Simulation summary

DFT (PBEsol) run on SrAuSn2 [Cmcm], (001) surface, 4.6 Å film finished: surface energy per unit area = 0.71 J/m²
DFT (PBEsol) run on TiPtO4 [I41md, #109], substitutional nitrogen on the oxygen site (next to 2 Pt and 1 Ti), 1 in 24 finished: computed widest band gap in the vicinity of the Fermi level = 0.400 eV, computed energy gap between occupied and unoccupied states = 0.400 eV
rVV10 run on MgNiO3 [R-3], (0001) surface, 4.5 Å film finished: ionization energy = 4.50 eV
HSE06 hybrid DFT run on α-PbO2-type TiO2, substitutional potassium on the titanium site, 1 in 8 finished: average bond length at the dopant site (6 nearest neighbors) = 2.545 Å, ΔV/V (per-atom volumes) = 15.03 %
MACE-MPA-0 (machine-learned potential) run on Ba2Pd4InSn3 [P-4m2, #115], neutral indium-on-palladium antisite (site 3 of 3), 30-atom cell, from the pure elements finished: E_f = 0.82 eV
HSE06 hybrid DFT run on Ag3Ga2, thin film exposing the (0001) face, about 11 Å thick finished: electronic density of states near the Fermi level (within about 0.2 eV) = 0.223 states/eV per atom
MACE-MPA-0 (machine-learned potential) run on InB4N4P [R3m, #160] (remark: doubtful: it relaxed to a cell whose proportions differ from the given one's by over 8%) finished: Voigt–Reuss–Hill shear modulus = 82.40 GPa, E_VRH = 215.8 GPa, elastic stiffness c11 = 302.0 GPa, elastic stiffness c12 = 117.9 GPa, elastic stiffness c13 = 134.7 GPa, elastic stiffness c33 = 321.9 GPa
DFT (PBEsol) run on MgIn2Se4 [I-42m, #121], (101) surface, 20.7 Å film finished: surface energy per unit area = 0.48 J/m²